Calculated properties

With optB88-vdW, we obtain for Ni2BiPTe2 [Pm] (remark: doubtful: it includes the strain energy of another functional's geometry) an energy of mixing ΔE_mix (reference states: NiPTe and NiBiTe, both in space group P3m1) of 6.210 meV atom⁻¹.
With optB88-vdW, we obtain for Ni4BiP3Te4 [P3m1] (remark: doubtful: it includes the strain energy of another functional's geometry) an energy of mixing ΔE_mix (reference states: NiPTe and NiBiTe, both in space group P3m1) of 4.800 meV atom⁻¹.